DFT results

r2SCAN+rVV10 gives the reaction O-H* + WF6 → O-WF5* + HF (first ligand exchange) on GaN(0001) with OH on 75% and H₂O on 25% of the top-layer Ga atoms (surface cell area 1.05 nm²) (remark: other bonds change too; the polar slab has an unscreened field) a bond distance of the new W-O bond in the product state of 1.79 Å.